First-principles data

Formula & Functional & Remark & Electron barrier [eV] & Hole barrier [eV] \\
\hline
Cmcm ZrSi2(010) on I4/mmm Ba3In2O6(001) & r2SCAN+rVV10 with HSE06 band edges & this method failed a lab check: a barrier's change between two metals on one substrate & -0.273 & 2.39 \\